DFT results

CH₃OH* → CH₃* + OH* on the N-terminated ε-TaN(101̄1) surface was studied in harmonic transition-state theory on r2SCAN+rVV10//rev-vdW-DF2 (remark: the same calculation in rev-vdW-DF2 missed its lab check on barriers), where its log10 of the rate constant of the forward reaction in s⁻¹ at 200 °C equals 3.7, its log10 of the rate constant of the forward reaction in s⁻¹ at 300 °C equals 5.4, its log10 of the rate constant of the forward reaction in s⁻¹ at 400 °C equals 6.6, its log10 of the reverse rate coefficient in s⁻¹ per surface site at 300 °C, for unit coverages of the reacting species equals -15.9 and its log10 of the reaction probability per incident gas molecule at 300 °C equals 0.0.
Si_Ni substitution at the Σ3 (112)[11̄0] STGB in CsCl-type NiAl (1.24 at/nm² of solute) was studied in DFT (PBEsol) (remark: not checked against measurements), where its E_seg (best site, relative to the matching site in bulk NiAl, negative if bound) equals -0.58 eV.